Computed values

[PBEsol ΔSCF on r2SCAN+rVV10 geometries] hydroxylated (-111) surface of monoclinic HfO2 with 2.3 terminal and 2.3 bridging OH groups per nm², Al atom (in C3H8AlO2; bonded to 2 O, and to 2 O of the surface) of the adsorbed product of the step O-AlMe(OiPr)* + H2O → O-Al(OH)(OiPr)* + CH4 (earlier: AlMe2(OiPr) monomer binds at O-H and loses Me as CH4), θ = 0.76 nm⁻² (remark: not checked against measurements; the product may have lower forms): Al 2p3/2 core-level shift relative to Al bonded to O and 2 C in gas-phase AlMe2(OiPr) = -0.58 eV
[HSE06 ΔSCF on r2SCAN+rVV10 geometries] hydroxylated α-Al2O3(0001) slab carrying 15.3 bridging OH groups per square nanometer of surface, Al atom (bonded to 3 I, and to 3 O of the surface) of intact adsorbed AlI3, θ = 0.73 nm⁻² (remark: its lab check passed, but had no case like this): Al 2p3/2 binding energy shift relative to the substrate peak = 1.38 eV
[PBEsol ΔSCF on r2SCAN+rVV10 geometries] low-cristobalite SiO2 (101) facet terminated by single silanols at 4.9/nm², Al atom (in C2H6Al; bonded to H and C, and to 2 O of the surface) of the adsorbed product of the step O-AlEt2* → O-AlHEt* + CH2=CH2 (earlier: AlEt3 monomer binds at O-H and loses Et as C2H6), θ = 0.61 nm⁻² (remark: not checked against measurements; the product may have lower forms): binding-energy shift of the Al 2p3/2 photoelectron peak relative to the Al site with 3 Al–C bonds in the gas-phase AlEt3 precursor = 0.20 eV
[r2SCAN ΔSCF on r2SCAN+rVV10 geometries] Ge(100)-(2×1), with one OH and one H on each dimer, and every OH on the same side of the row, Al atom (in C4H10AlO; bonded to O and C, and to 2 O of the surface) of the adsorbed product of the step O-H* + AlMe2(OiPr) → O-AlMe(OiPr)* + CH4, coverage 0.78 per nm² (remark: not checked against measurements; the product may have lower forms): Al 2p3/2 core-level shift relative to Al bonded to O and 2 C in gas-phase AlMe2(OiPr) = -1.60 eV, initial-state part of the Al 2p3/2 shift (relative to Al bonded to O and 2 C in gaseous AlMe2(OiPr)) = -0.12 eV, ΔEFS, final-state contribution to the Al 2p3/2 BE shift relative to Al bonded to O and 2 C in gaseous DMAI = -1.48 eV